Simulation summary

A single iron impurity atom in orthorhombic Zr3AlC in Cmcm was studied in GGA-PBEsol, where its enthalpy of dissolution per Fe atom equals 0.43 eV, its solution energy of Fe at the solubility limit equals 0.84 eV and its V(cell with one Fe solute) − V(pristine cell) equals -7.6 Å³. Within HSE06 (on a learned potential's structures, which DFT didn't relax again where its forces were small, with any size correction from that potential's own relaxations, and in HSE06's lattice), Ga3GeCN3 in Pm is found to have a copper interstitial migration energy along the most favorable pathway (HSE06) of 0.861 eV. Within r²SCAN, a (110) slab of tetragonal NaMgAu5 in I-4m2 is found to have a r2SCAN Ead(COOH) of -0.96 eV, a r2SCAN Ead(HCOO) of -1.62 eV and a r2SCAN adsorption energy difference (COOH minus HCOO) of 0.66 eV. orthorhombic LaVO3 (lanthanum vanadite) in Pnma was studied in r²SCAN, where its bulk modulus equals 180 GPa.